First-principles data

formula & space group & system & theory & result \\
\hline
ReWSeTe$_3$ & P3m1 & - & PBE+D3(BJ) & lattice parameter a 3.417 Å; cell length c 13.48 Å; density ρ 10.14 g cm⁻³; mean nearest-neighbour (NN) spacing 2.655 Å \\
In$_2$Mg$_5$ & C2/m & +3% biaxial strain parallel to (100) & DFT (PBEsol) & V/N 23.4 Å³ per atom \\